NbCoMo4 (space group Cmmm), on the lattice of NbWMo4
functional: DFT (r2SCAN)
remark: without LO-TO splitting
highest optical phonon frequency at Γ: 236 cm⁻¹

tetragonal Bi2Se2Te (space group I4/mmm)
functional: SevenNet-0 (machine-learned potential)
remark: doubtful: it relaxed to a cell whose proportions differ from the given one's by over 8%
lowest Γ-point phonon frequency excluding acoustic modes (imaginary reported as negative): -50.00 cm⁻¹

monoclinic Au5Ge (space group C2/m)
functional: DFT-PBEsol
compression modulus: 150 GPa

ZnScSe2 (space group P4/mmm)
functional: hybrid DFT (HSE06)
calculated VBM–CBM gap: 0.00 eV